DFT results

amorphous Al₂O₃ film surface with an areal OH density of 7.2/nm², reaction OH* + PhSH → SPh* + H2O (PhSH = benzenethiol), 1.11 nm² of surface per supercell by ωB97M-V//r²SCAN+rVV10 (remark: r2SCAN+rVV10 missed its lab check on barriers; a lower path may exist; one patch of a glass that a learned potential made; the slab has a lower form) -> activation barrier (from the adsorbed state) 0.84 eV, transition-state energy (relative to the separated reactants) -0.29 eV